First-principles data

Q: What does r²SCAN+rVV10 give for a 3-atom Pd cluster on Ru(0001), with a full layer of H in fcc hollows (lowest-energy configuration found, surface reaction allowed) (remark: this method missed its lab check; it reacts with the surface, and a lower structure may well be missing; this method wrongly makes the bulk metal magnetic)?
A: The energy per atom relative to the bulk metal is 0.50 eV.

Q: What does ωB97X-D3(BJ) give for gaseous RuH2(CO)3⁻ (doublet, anion of: tricarbonyldihydridoruthenium)?
A: The highest Hirshfeld spin population on one H atom is 0.04, the lowest Hirshfeld spin population on one carbonyl ligand is 0.10 and the highest Hirshfeld spin population on one carbonyl ligand is 0.23.

Task: estimate the transition-state theory on optB88-vdW//r²SCAN+rVV10 result for MoO2Cl2 adsorbed on a full inhibitor layer of HCOOH (bound by HCOOH + OH* → CHO2* + H2O; 4.5 per nm²), less one molecule per cell, on amorphous Al2O3 with 7.2 OH per nm² (1.11 nm² cell, gas at 10 Pa) (remark: not checked against measurements; one patch of a glass that a learned potential made; the slab has a lower form; with estimated vibrations).
Answer: log10 of the equilibrium fractional coverage by the intact molecule, ignoring reactions (400 °C) -7.2

Q: What does HSE06 on r²SCAN geometries give for an O atom (bonded to 1 In, 1 Ga and 2 Zn; 3.09 Å from the defect) at an O vacancy holding two H (charge +2; as one H on metal and a hydroxyl; the missing O was bonded to 3 In; nearest metals In at 2.0 Å, In at 2.1 Å, In at 2.3 Å, Zn at 3.1 Å and In at 3.2 Å) in amorphous InGaZnO4 (remark: such values missed their lab check; a learned potential made the glass)?
A: The quadrupole coupling C_Q of ¹⁷O is 2.34 MHz.